First-principles data

| Formula | Space group | Theory | Calculated electronic band gap [eV] |
|---|---|---|---|
| PbSrHf2O6 | Amm2 | PBE0@PBE | 5.89 |